{"compound": "cubic ordered Mg₀.₇₅Cd₀.₂₅Te", "space_group": "No. 215", "system": "K in an interstitial position, ordered phase of the alloy", "method": "hybrid DFT (HSE06)", "remark": "the guest may have taken a host atom's site; this charge state isn't settled", "closest potassium–tellurium distance, charge state -1 [angstrom]": 3.17}